DFT results

According to rev-vdW-DF2, SiH2Br2* dissociation to SiHBr2* + H* at the (111) surface of molybdenum (remark: not checked against measurements) has a ΔEr (each adsorbed species calculated separately) of -2.28 eV.
At the optB88-vdW//r²SCAN+rVV10 level, the reaction IiPr → C9H15N2* + H* (by C-H scission; IiPr = 1,3-diisopropylimidazol-2-ylidene) on clean (0001) surface of ruthenium (supercell area of 1.01 nm²) (remark: not checked against measurements) shows a ΔEr for forming the adsorbed products from the non-interacting reactants, with the surface annealed of -2.66 eV.